First-principles data

| Formula | Theory | ΔEc (In₀.₆₈₇₅Ga₀.₃₁₂₅As₀.₈₁₂₅P₀.₁₈₇₅ relative to InP) [eV] | ΔEv (InP relative to In₀.₆₈₇₅Ga₀.₃₁₂₅As₀.₈₁₂₅P₀.₁₈₇₅) [eV] | Calculated bandgap of InP [eV] | Calculated bandgap of In₀.₆₈₇₅Ga₀.₃₁₂₅As₀.₈₁₂₅P₀.₁₈₇₅ [eV] |
|---|---|---|---|---|---|
| InP/In0.6875Ga0.3125As0.8125P0.1875 on InAs(001) | HSE06 with spin–orbit coupling | -0.376 | -0.309 | 1.008 | 0.323 |